First-principles data

- K₂YO₆I in Fm3̄m, cubic, (001) plane strained biaxially by +1%: HSE atomic volume 14.1 Å³ per atom